rSCAN run on orthorhombic WMoTe4 (Pmma) (remark: doubtful) finished: electron effective mass m* = 0.48 m0
PBEsol run on monoclinic Sc2AlN3 (P21/m) (remark: doubtful) finished: electron effective mass m* = 0.29 m0